Simulation summary

| Compound | Case | Theory | Remark | Result |
|---|---|---|---|---|
| amorphous Al80Hf20 oxynitride with 50% N | - | r2SCAN+rVV10 | a learned potential made the glass | mass density 4.86 g/cm³ |
| a-Ti₀.₇₆Zn₀.₁₇Ta₀.₀₇Ox | - | r2SCAN+rVV10 | a learned potential made the glass | mass density 4.590 g/cm³; tensile modulus 117.321 GPa; cation coordination number (mean) 5.553; average bond length 1.956 Å; energy of formation -3.081 eV per atom |
| amorphous Si29C42H29 (at.%, density 2.321 g/cm³) | - | r2SCAN+rVV10 | a learned potential made the glass; this method failed its lab check; its conductivities tend to be low | Allen–Feldman κ at 600 K 1.16 W/m·K |
| amorphous Si92Al8 oxynitride with 75% N | - | r2SCAN | a learned potential made the glass | static dielectric constant ε0 7.732 |
| a-O-Hf (33.3 at.% Hf, balance O) | point defect S_{O}, site-averaged | HSE06 | this method failed its lab check; a learned potential made the glass; only 3 of 6 sites gave a value | effective correlation energy U for charge state 0 3.31 eV |
| Co₀.₇₃Ta₀.₁₂Si₀.₀₉P₀.₀₆ metallic glass | - | r2SCAN | a learned potential made the glass; some cells are partly ordered | harmonic specific heat at 100 K 0.192 J g⁻¹ K⁻¹; harmonic specific heat at 150 K 0.259 J g⁻¹ K⁻¹; harmonic specific heat at 200 K 0.295 J g⁻¹ K⁻¹; harmonic specific heat at 250 K 0.315 J g⁻¹ K⁻¹; harmonic specific heat at room temperature 0.328 J g⁻¹ K⁻¹; harmonic specific heat at 400 K 0.341 J g⁻¹ K⁻¹ |
| a-HfTiOx (Hf:Ti = 85:15) | - | r2SCAN | a learned potential made the glass | static dielectric constant ε0 20.201 |
| a-Zr₀.₇₁Si₀.₁₅Ti₀.₁₄Ox | - | r2SCAN with HSE06's shift | a learned potential made the glass | computed Tauc-plot optical bandgap 4.573 eV; n (λ = 633 nm) 2.105 |
| amorphous Sn45In42Zn13 oxide | - | r2SCAN+rVV10 | a learned potential made the glass | optical dielectric constant 4.42; static dielectric constant ε0 17.0 |
| amorphous silicon aluminum boron oxynitride (Si₀.₇₆Al₀.₁₃B₀.₁₁O₀.₈₆₃N₀.₆₇₈) | - | r2SCAN with HSE06's shift | a learned potential made the glass | computed Tauc-plot optical bandgap 5.288 eV; n (λ = 633 nm) 1.727 |
| a-Sn₀.₄₆Zn₀.₂₂In₀.₁₆W₀.₁₆O₁.₈₆ | - | r2SCAN+rVV10 | a learned potential made the glass | mass density 6.533 g/cm³; tensile modulus 97.905 GPa; cation coordination number (mean) 5.384; average bond length 2.033 Å; energy of formation -1.831 eV per atom |
| a-Ge₀.₇₂La₀.₀₅Te₀.₂₃O₁.₉₈ | - | r2SCAN+rVV10 | a learned potential made the glass | Cahill-Pohl lower limit to the thermal conductivity at room temperature 0.73 W/m·K; high-temperature minimum thermal conductivity (Cahill model) 0.77 W/m·K; longitudinal sound velocity 3.91 km s⁻¹; transverse sound speed cT 2.23 km s⁻¹ |